Simulation summary

Mo₂SSe₂Te [R3m], (0001) plane strained biaxially by +1.2%
functional: LC-ωPBE
calculated E_g^dir: 3.968 eV

MgHg₃S₂SeTe [Cm]
functional: HSE06
direction-averaged hole mass m_h (harmonic mean): 0.177 m₀
E_mix (ref. Hg₄S₂SeTe and Mg₄S₂SeTe, both Cm): 12.40 meV per atom

ZnIn₄P₄Se [R3m]
functional: HSE06
wavenumber of the lowest-lying optical phonon at the Brillouin zone centre (negative if imaginary): 38.68 1/cm

Ca2Y4Pt5Au [I4/mmm]
functional: revTPSS
near-Fermi-level density of states (DOS, window half-width ≈ 0.4 eV): 0.524 states/eV per atom

RuNi₅Sn₂ [I4/mmm]
functional: LDA
remark: doubtful
formation energy from the elements: -0.11 eV per atom

GaAl2PSb2 [P3m1]
functional: r²SCAN
remark: without LO-TO splitting
highest phonon wavenumber at q = 0 (without LO–TO splitting): 427 1/cm

Pd₂GeSb [Pmc2₁]
functional: HSE06
calculated VBM–CBM gap: 0.00 eV

NbPt₂ [Immm], (001) plane strained biaxially by -1.6%
functional: PET-MAD-S 1.6 (machine-learned potential)
strain energy: 9.466 meV per atom
average in-plane stress (tensile positive): -6.141 GPa

TiTa₂Mn₃ [P4/mmm]
functional: r²SCAN
wavenumber of the lowest-lying optical phonon at the Brillouin zone centre (negative if imaginary): 83.44 1/cm

Sc2NbGaC [P4/mmm]
functional: BEEF-vdW
atomic volume: 17.0 Å^3/atom

In₂SSe₂ [Cm]
functional: HSE06
calculated VBM–CBM gap: 1.18 eV

WSeTe [C2/m], -3% biaxial strain parallel to (100), zero out-of-plane strain
functional: rVV10
remark: without LO-TO splitting
highest phonon wavenumber at q = 0 (without LO–TO splitting): 281 1/cm